DFT results

| crystal | symmetry | case | method | result |
|---|---|---|---|---|
| BiLiO3 | R-3 | - | SevenNet-0+D3(BJ) (machine-learned potential) | c44 14.01 GPa; polycrystalline Poisson's ratio ν (Hill average) 0.347; isotropic aggregate VP 3.836 km s⁻¹; polycrystalline shear wave velocity 1.857 km s⁻¹; θD^el 267.8 K |
| Au2FeO4Sc | C2/m | biaxially strained by +1% in the (001) plane | SevenNet-0 (machine-learned potential) | E(ε) − E(0) 1.484 meV per atom; ⟨σ∥⟩ (tension positive) 1.706 GPa |